1. La3InC(100) in Pm-3m, #221: DFT (r2SCAN) (remark: on the La2C side of (100), nearest to La) EFS(H2 dissociation, adjacent fragments, r²SCAN) -0.92 eV
2. SnAs2O7 in C2/c: hybrid DFT (HSE06) calculated smallest valence-to-conduction band separation at the same k-point 4.71 eV
3. ordered Ba0.2Sr0.8O in I4/m, #87: a fit to the RPA's screening (on r²SCAN's bands) screening parameter 1.36 Å⁻¹
4. BiSbBr6(0001) in P312, #149: optB86b-vdW E_vac − E_VBM 6.81 eV
5. Nb2Sn5(101) in P4/mbm, #127: r²SCAN+rVV10 (remark: perhaps lowered by a distortion) surface formation energy 0.65 J/m2
6. V3Zn2Al7 in P4/mmm, #123: DFT (r2SCAN) net spin moment 0.00 μB/atom
7. ordered Ta0.5Nb0.5VO5 in P2_1/c, #14, H in an interstitial position: the study of a defect in HSE06 (on r²SCAN+rVV10's structures) HSE06 donor ionization energy 0.23 eV, HSE06 ionization energy of the deepest defect level, measured from the nearer band edge 0.23 eV
8. OsSi4P4 in P1, gap: HSE06, wavelength: 589, thickness: 500: r²SCAN+rVV10 with independent particles and HSE06's gap, where absorption reaches 1 per μm (remark: by direct transitions alone, 0.62 eV above the indirect gap) photon energy at which the absorption coefficient reaches 1 μm⁻¹ 2.71 eV
9. Li2PbZnO4 in Pmn21: hybrid DFT (HSE06) calculated smallest valence-to-conduction band separation at the same k-point 2.36 eV
10. Ru2Rh2Al3Sn2 in Cmmm, #65: DFT (r2SCAN) ρ_calc 8.65 g/cc, E_coh 5.19 eV per atom, D(EF) 0.358 per eV per atom
11. 20 µm of 3C-C, doped to 2e15 cm⁻³: VASP (PBE) breakdown voltage 3530 V, critical electric field strength Ecr 2.39 MV/cm, impact ionization (II) threshold for holes 6.28 eV
12. NdPt2H2 in P6/mmm, #191: DFT (r2SCAN) average volume per atom 13.8 Å3/atom